| Crystal | Space group | System | Method | Remark | Result |
|---|---|---|---|---|---|
| TlCsO2 | I4/mcm | - | r2SCAN meta-GGA | without LO-TO splitting | highest optical phonon frequency at Γ 645 cm-1 |
| Cd2SrAs2 | P-3m1 | - | HSE06 with spin-orbit coupling | - | minimum direct gap minus fundamental gap from HSE06 with spin-orbit coupling 0.00 eV; HSE06 band gap reduction due to spin-orbit coupling 0.11 eV |
| Ga4ZnV2 | P4/mbm | - | r2SCAN+rVV10 | - | theoretical bandgap 0.00 eV |
| ZnCaNCl | P-3m1 | - | HSE06 hybrid DFT | - | theoretical bandgap 2.59 eV |
| Ta3KO5F6 | P-6 | - | a learned potential, harmonic, on a structure that the potential relaxed and DFT didn't | - | minimum optical mode frequency at Γ from a machine-learning force field (MLFF, imaginary modes negative) -43 cm-1; maximum phonon frequency at Γ from a machine-learned interatomic potential (no NAC) 959 cm-1; lowest cell-doubling zone-boundary phonon frequency (MLIP, imaginary modes shown as negative) -43 cm-1; most negative phonon frequency (MLIP, 0 if no imaginary modes) -43 cm-1; highest phonon wavenumber calculated with a machine-learning force field 981 cm-1 |
| In3ScSr2O8 | Pmn2_1 | - | an optimally tuned hybrid with spin-orbit coupling | - | theoretical bandgap 4.65 eV |
| In4RbBr5 | P4 | - | r2SCAN+rVV10 | - | mass density 4.97 g/cc; E_compound − E_competing phases 45 meV per atom; cohesive energy Ec 2.83 eV/atom |
| beryllium monoxide | Pnnm | temperature: 300, bands: hse06, doping: 19 | r2SCAN's bands fitted to HSE06's (with spin-orbit coupling) | - | Eg used (HSE06+SOC, < 0 for band overlap) 9.40 eV |